iridium oxide (P4₂/mnm, No. 136), vacancy-mediated migration of germanium, substituting for Ir, as a complex with a vacant Ir site | DFT-r2SCAN (remark: not checked against measurements) | solute–vacancy binding energy (positive = attractive) 0.00 eV
amorphous Ga-Zn oxide (Ga:Zn = 1:1), O atom (bonded to 1 Ga and 3 Zn; to 1 Ga and 2 Zn without the defect; 1.92 Å from the defect) at an O vacancy holding one H (charge -1; as H on metal; the missing O was bonded to 1 Ga and 3 Zn; nearest metals Zn at 1.7 Å, Zn at 1.9 Å, Ga at 2.2 Å, Zn at 2.6 Å and Ga at 3.2 Å) | LAK on r²SCAN geometries (remark: such values missed their lab check; a learned potential made the glass; metals trap two of the electrons) | C_Q(¹⁷O) -3.42 MHz